With HSE06 on r²SCAN geometries, we obtain for an O atom (bonded to 1 In, 2 Ga and 1 Zn at 1.91 to 2.39 Å) in underdense amorphous InGaZnO4 of density 5.53 g/cm³ (defect-free, melt-quenched sample 5) (remark: such values missed their lab check; a learned potential made the glass) a quadrupole coupling C_Q of ¹⁷O of -2.21 MHz.